| formula | system | functional | remark | result |
|---|---|---|---|---|
| extra N atom at an interstitial site in an amorphous HfO2 stack between TiN(001) electrodes, O-enriched by 5.2 per nm² | 1.2 Å from the outermost electrode layer at interface 1, areal density 8.6×10¹³ cm⁻² | LAK | one site in one model; includes another atom's leaving its site; includes a wider rearrangement of the stack; not checked against measurements | defect formation energy, E_F set by the metal electrode, μ from the total energy of the N2 molecule 1.35 eV |
| N vacancy in a sandwich of monoclinic ZrO2(010) between TiN(001) electrodes | N = 9.2×10¹³ cm⁻², inside the electrode at 4.2 Å from interface 1, first shell of 6 Ti | GGA-PBEsol | one site in one model; not checked against measurements | defect formation energy, E_F set by the metal electrode, μ from the total energy of the N2 molecule 2.53 eV |
| vacancy on an O site in a stack of amorphous HfO2 with Ti3AlC(001) electrodes on both sides | N = 7.2×10¹³ cm⁻², 2.1 Å from the electrode's outermost plane at interface 2, site with 2 Hf and 1 Ti bonds | HSE | one site in one model; run without spin; not checked against measurements | defect formation energy, E_F set by the metal electrode, μ from the total energy of the O2 molecule 5.58 eV; energy change on transferring O from this site to an interstitial site within the gate metal (negative if favorable) 1.35 eV; energy cost of moving oxygen from this site into an existing carbon vacancy in the electrode (negative when favourable) 0.00 eV; energy cost of taking O from this site to the nearer interface (negative = energy gain) 0.29 eV |
| F substituting for O in an orthorhombic Hf0.5Zr0.5O2 capacitor with W(001) electrodes | in o-Hf0.5Zr0.5O2, 9.0 Å from the electrode surface plane at interface 2, 1 Hf + 2 Zr site coordination, areal density 7.5×10¹³ cm⁻² | r²SCAN | one site in one model; not checked against measurements | formation energy at the metal gate Fermi level, chemical potentials from F2 and O2 molecules 0.26 eV |